DFT results

* gaseous GeF2I2⁺, doublet, cation of: difluorodiiodogermane: ωB97X-D3(BJ) Ge-F distance (center to ligand) 1.687 Å, Ge-I distance (center to ligand) 2.471 Å, F-Ge-F angle 110 degrees, F-Ge-I angle 115 degrees, I-Ge-I angle 84 degrees
* gaseous GeF3(OH)⁺, doublet, cation of: trifluoro(hydroxy)germane: ωB97X-D3(BJ) Ge-F distance (center to ligand) 1.664 Å, Ge-O distance 1.988 Å, smallest F-Ge-F angle 117 degrees, largest F-Ge-F angle 119 degrees, smallest F-Ge-O angle 97 degrees, largest F-Ge-O angle 101 degrees
* gaseous GeFI⁺, doublet, cation of: fluoroiodogermylene: ωB97X-D3(BJ) Ge-F distance 1.713 Å, Ge-I distance 2.803 Å, F-Ge-I angle 87 degrees
* gaseous GeF3Br, name: bromotrifluorogermane: ωB97X-D3(BJ) Ge-F distance (center to ligand) 1.704 Å, Ge-Br distance 2.229 Å, Br-Ge-F angle 112 degrees, F-Ge-F angle 107 degrees
* gaseous GeF: PBE0-D3(BJ) Ge-F distance (centre to ligand) 1.752 Å, intrinsic atomic orbital charge on the central Ge 0.54 e, Bader charge on the central Ge 0.73 e
* first transition state in the aqueous cleavage of the Ge-F bond of Ge(OH)3-F by OH⁻, 3 further explicit waters, etchant at 1 mol/L, associative path; at this point: Ge-O forms and 2 H transfers: B3LYP-D4/C-PCM Ge-F distance (bond to the leaving group) 1.781 Å, magnitude of the imaginary frequency 87 cm-1, Ge-O distance (forming bond) 2.762 Å, angle between the forming bond and the bond to the leaving group 169 degrees
* intermediate in the aqueous cleavage of the Ge-F bond of [GeF4-F]⁻ by acid hydrolysis with H3O⁺, 3 further explicit waters, etchant at 1 mol/L, associative path; at this point: adduct: B3LYP-D4/C-PCM Ge-F distance (bond to the leaving group) 1.843 Å, Ge-O distance (new bond) 2.010 Å, angle between the new bond and the bond to the leaving group 88 degrees
* gaseous GeF(OH)2, name: fluorodihydroxogermanium: ωB97X-D3(BJ) Ge-F distance 1.754 Å, Ge-O distance (center to ligand) 1.766 Å, F-Ge-O angle 108 degrees, O-Ge-O angle 103 degrees
* gaseous GeFBr2⁻, singlet, anion of: dibromofluorogermyl radical: ωB97X-D3(BJ) Ge-F distance 1.800 Å, Ge-Br distance (center to ligand) 2.469 Å, Br-Ge-Br angle 98 degrees, Br-Ge-F angle 96 degrees
* second transition state in the aqueous cleavage of the Ge-F bond of [GeF4-F]⁻ by water (helped by HF), 3 further explicit waters, etchant at 1 mol/L, associative path; at this point: Ge-F breaks and 4 H transfers: B3LYP-D4/C-PCM Ge-F distance (bond to the leaving group) 2.712 Å, magnitude of the imaginary frequency 80 cm-1
* gaseous GeF4(SMe2): PBE0-D3(BJ) Ge-F distance (centre to ligand) 1.721 Å, Ge-S distance (centre to ligand) 2.535 Å, intrinsic atomic orbital charge on the central Ge 1.85 e, Bader charge on the central Ge 2.64 e